Computed values

HSE run on α-GaN, complex formed by substitutional Ca on the Ga site and substitutional Si on the Ga site, charge +1, spin 1/2, about C1 symmetry, nucleus: Ca with 4 N at 2.20 to 2.26 Å, part of the defect, 2.26 Å from the atom with the most spin (remark: the isotropic part lacks core polarization) finished: isotropic hyperfine coupling constant a_iso of ⁴³Ca = -16.1 MHz, anisotropic ⁴³Ca hyperfine constant b (A∥ = a + 2b) = -6.83 MHz
DD-PBE0 on HSE06 geometries run on alpha-Al2O3, complex formed by substitutional Ca on the Al site and an O monovacancy, charge 0, spin 1/2, about C1 symmetry, nucleus: Ca with 5 O at 2.09 to 2.44 Å, part of the defect, 3.03 Å from the atom with the most spin (remark: the isotropic part lacks core polarization) finished: isotropic hyperfine coupling constant a_iso of ⁴³Ca = -79.1 MHz, anisotropic ⁴³Ca hyperfine constant b (A∥ = a + 2b) = -7.35 MHz
HSE run on monoclinic HfO2 in P21/c, monoclinic, complex formed by substitutional C on the O site and substitutional Ca on the Hf site, charge 0, spin 1, on the O site with 3 Hf at a mean 2.08 Å, about C1 symmetry, nucleus: Ca with 6 O at 2.16 to 2.36 Å and 1 C at 2.42 Å, part of the defect, 2.42 Å from the atom with the most spin (remark: the isotropic part lacks core polarization) finished: isotropic hyperfine coupling constant a_iso of ⁴³Ca = 0.20 MHz, anisotropic ⁴³Ca hyperfine constant b (A∥ = a + 2b) = -1.17 MHz
PBEsol on HSE06 geometries run on cubic Y2O3 in Ia-3, cubic, complex formed by substitutional Ca on the Y site and substitutional N on the O site, charge +2, spin 1, on the Y site with 6 O at a mean 2.28 Å, about C1 symmetry, nucleus: Ca with 5 O at 2.22 to 2.39 Å and 1 N at 2.45 Å, part of the defect, 2.45 Å from the atom with the most spin (remark: the isotropic part lacks core polarization) finished: isotropic hyperfine coupling constant a_iso of ⁴³Ca = 1.28 MHz, anisotropic ⁴³Ca hyperfine constant b (A∥ = a + 2b) = -0.82 MHz